Calculations on the reaction O-H* + MoO2Cl2 → O-MoO2Cl* + HCl at a full inhibitor layer of (dimethylamino)trimethylsilane (bound by SiMe3(NMe2) + H* → SiC3H9* + C2H7N; 2.8 per nm²) on a-SiO2 with a surface OH coverage of 4.1 per nm² (1.45 nm² of surface per supercell) with optB88-vdW//r2SCAN+rVV10 (remark: not checked against measurements; one patch of a glass that a learned potential made; the slab has a lower form) yield an energy of the transition state with respect to the separated reactants of 0.72 eV, an activation barrier from the adsorbed state of 1.29 eV, a reaction energy with the products still adsorbed, referenced to the separated reactants of 0.05 eV and a reaction energy including product desorption, relative to the separated reactants of 0.28 eV. With optB88-vdW//r2SCAN+rVV10, we obtain for the reaction [C2H3O2]* + AlMe3 → Me* + [C2H3O2]AlMe2* (AlMe3 = trimethylaluminium) at a full inhibitor layer of acetic acid (bound by AcOH → C2H3O2* + ½ H2; 6.7 per nm²), less one molecule per cell, on bare Cu(111) surface (1.48 nm² of surface per supercell) (remark: not checked against measurements) an energy of the transition state with respect to the separated reactants of -0.34 eV, an activation barrier from the adsorbed state of 0.68 eV and a reaction energy with the products still adsorbed, referenced to the separated reactants of -2.03 eV.